Computed values

- ordered Mg$_{0.5}$Zn$_{0.5}$GeO$_2$ (space group Pm, No. 6): DFT (LDA) reciprocal of the direction-averaged inverse hole effective mass 4.883 mₑ
- ordered SnSe$_{0.5}$S$_{1.5}$ (space group P$\bar{3}$m1, No. 164), 2D form, 1-layer-thick film: PBE+D3(BJ) reciprocal of the direction-averaged inverse hole effective mass 0.479 mₑ
- LaYGeI2 (space group R3m): DFT-r2SCAN reciprocal of the direction-averaged inverse hole effective mass 0.633 mₑ
- BiSbSe2Te (space group R-3m), sheet, 3 layers: PBE+D3(BJ) (remark: doubtful) reciprocal of the direction-averaged inverse hole effective mass 6.096 mₑ
- SnGeSi14 (space group Cm): DFT-PBE (remark: doubtful: the gap is so narrow that the bands may be inverted) reciprocal of the direction-averaged inverse hole effective mass 0.228 mₑ
- ScLuY$_2$O$_6$ (space group R3, No. 146): DFT-r2SCAN (remark: doubtful) reciprocal of the direction-averaged inverse hole effective mass 1.405 mₑ
- CdCl$_2$ (space group R$\bar{3}$m, No. 166), 2D form, 2-layer slab: rVV10 (remark: doubtful) reciprocal of the direction-averaged inverse hole effective mass 1.142 mₑ
- ordered AgTa$_{0.5}$Nb$_{0.5}$O$_3$ (space group R3, No. 146): DFT-PBEsol reciprocal of the direction-averaged inverse hole effective mass 1.759 mₑ, Voigt–Reuss–Hill shear modulus 40.57 GPa, Hill-averaged Young's modulus 112.8 GPa, second-order elastic constant C$_{11}$ 239.6 GPa, second-order elastic constant C$_{12}$ 147.2 GPa, second-order elastic constant C$_{13}$ 133.3 GPa
- In2Ga2MgCdO8 (space group Pm): DFT-PBEsol reciprocal of the direction-averaged inverse hole effective mass 1.868 mₑ, energy of mixing ΔE$_{mix}$ (reference states: InGaMgO$_4$ and InGaCdO$_4$, both in space group R3m) 4.910 meV per atom
- BiSb$_3$Se$_5$S (space group Pm, No. 6): DFT (LDA) (remark: doubtful: the gap is so narrow that the bands may be inverted) reciprocal of the direction-averaged inverse hole effective mass 0.186 mₑ
- AlScO$_3$ (space group R3c, No. 161): DFT-PBEsol reciprocal of the direction-averaged inverse hole effective mass 1.112 mₑ
- ordered Hf$_{0.5}$Zr$_{0.5}$WO$_5$ (space group P1, No. 1): DFT (LDA) (remark: doubtful) reciprocal of the direction-averaged inverse hole effective mass 2.607 mₑ
- InTe (space group R3m, No. 160), 2D form, 3-layer slab: PBEsol+D3(BJ) reciprocal of the direction-averaged inverse hole effective mass 0.866 mₑ
- MnP$_2$GeSe$_6$ (space group C2, No. 5): DFT-PBE reciprocal of the direction-averaged inverse hole effective mass 0.689 mₑ, maximum local spin moment 4.090 Bohr magnetons
- ordered In$_{0.5}$Ga$_{0.5}$Se (space group Pm, No. 6): DFT (LDA) (remark: doubtful: the gap is so narrow that the bands may be inverted) reciprocal of the direction-averaged inverse hole effective mass 0.083 mₑ
- In$_2$B$_3$N$_5$ (space group Imm2, No. 44): DFT-PBEsol reciprocal of the direction-averaged inverse hole effective mass 0.759 mₑ, Voigt–Reuss–Hill shear modulus 119.3 GPa, Hill-averaged Young's modulus 307.7 GPa, maximum zone-centre vibrational frequency of the computational cell 974.5 cm^-1, Poisson's ratio (Hill) 0.289, longitudinal sound velocity v$_l$ (polycrystalline) 8.057 km/s